{"formula": "rhombohedral CBiO₃", "sg": "R3̄m, #166", "case": "two-dimensional crystal, 1 ML", "xc": "r2SCAN+D3(BJ)", "cleavage energy E_cl [J/m2]": 0.41}